Simulation summary

[DFT-r2SCAN] Sr2Ga3 [Cmcm]: surface energy for the energetically favored orientation and termination = 0.40 J/m^2, work function of the most stable termination of the lowest-energy surface = 2.53 eV
[r2SCAN+rVV10] Rh3SbTe [Pmc21]: surface energy for the energetically favored orientation and termination = 0.70 J/m^2, work function of the most stable termination of the lowest-energy surface = 4.59 eV
[DFT-r2SCAN] BaGd2NiO5 [Immm]: surface energy for the energetically favored orientation and termination = 0.98 J/m^2
[DFT-PBEsol] Y2Zr2N3 [C2/m]: surface energy for the energetically favored orientation and termination = 1.37 J/m^2, work function of the most stable termination of the lowest-energy surface = 2.99 eV
[DFT-r2SCAN] MgAuO2 [Cmmm]: surface energy for the energetically favored orientation and termination = 0.62 J/m^2, work function of the most stable termination of the lowest-energy surface = 6.22 eV
[DFT-r2SCAN] Sc2C [P-3m1]: surface energy for the energetically favored orientation and termination = 0.97 J/m^2, work function of the most stable termination of the lowest-energy surface = 3.77 eV
[DFT-r2SCAN] Cu3InO6 [C2/m]: surface energy for the energetically favored orientation and termination = 0.34 J/m^2
[r2SCAN+rVV10] Nb5Te4 [I4/m]: surface energy for the energetically favored orientation and termination = 0.39 J/m^2
[DFT-r2SCAN] MgNb2Ru3 [P4/mmm]: surface energy for the energetically favored orientation and termination = 0.80 J/m^2, work function of the most stable termination of the lowest-energy surface = 2.81 eV
[DFT-r2SCAN] ScTaRu2 [Fm-3m]: surface energy for the energetically favored orientation and termination = 2.25 J/m^2, work function of the most stable termination of the lowest-energy surface = 2.39 eV
[DFT-r2SCAN] Ta6MoFe [I4/mmm]: surface energy for the energetically favored orientation and termination = 2.69 J/m^2, work function of the most stable termination of the lowest-energy surface = 4.70 eV
[DFT-r2SCAN] Fe7Co [Im-3m]: surface energy for the energetically favored orientation and termination = 2.54 J/m^2, work function of the most stable termination of the lowest-energy surface = 4.93 eV
[DFT-r2SCAN] Hf2Zr6Pd3Ag [P4/mmm]: surface energy for the energetically favored orientation and termination = 1.12 J/m^2, work function of the most stable termination of the lowest-energy surface = 3.99 eV
[DFT-r2SCAN] AlHf3N2 [P63/mmc]: surface energy for the energetically favored orientation and termination = 1.81 J/m^2, work function of the most stable termination of the lowest-energy surface = 3.41 eV
[r2SCAN+rVV10] tetradymite-type Hf2PTe2: surface energy for the energetically favored orientation and termination = 0.18 J/m^2, work function of the most stable termination of the lowest-energy surface = 5.04 eV
[r2SCAN+rVV10] Ta4Nb4Ru [I4/mmm]: surface energy for the energetically favored orientation and termination = 2.47 J/m^2, work function of the most stable termination of the lowest-energy surface = 4.76 eV